Calculated properties

LDA on r2SCAN+rVV10 geometries run on shorted capacitor of wurtzite Al0.67Sc0.33N (0001) on Pt(111) and under Al(111), 8 cation planes thick, ordered alloy with zigzag chains of the rarer cation, fcc Pt and fcc Al strained to fit the film, abrupt single-domain model (remark: not checked against measurements; an electrode reconstructed; such voltages were far off in lab checks, mostly with the wrong sign) finished: built-in potential difference at zero D field (electron SBH, top minus bottom) = -0.89 V
optB88-vdW//rev-vdW-DF2 run on adsorbed cyclic CH2CH2CHCHCH on the HfN(100) surface exposing both Hf and N (remark: the same calculation in rev-vdW-DF2 missed its lab check; the program warned about an electronic state) finished: formation energy with CH4(g) and H2(g) as reference states = 3.72 eV
RPBE run on Ta [Im-3m], O interstitial (O_i), in the lowest form on its migration path (remark: the same calculation in PBEsol missed its lab check) finished: trace of the relaxation volume tensor = 6.8 Å3
r2SCAN ΔSCF on r2SCAN+rVV10 geometries run on hydroxylated w-ZnO(0001) with a bridging OH coverage of 5.6 nm⁻², C atom (bonded to N and 2 C) of intact adsorbed aniline, coverage 0.92 per nm² (remark: the slab has an unscreened polarization field; the slab's own field lowers the top's lines by roughly 0.2 eV against the substrate's; a bond of the surface opens) finished: binding energy Eb of the carbon 1s level with respect to the vacuum level of the surface without adsorbates (calibrated to one measured line) = 289.77 eV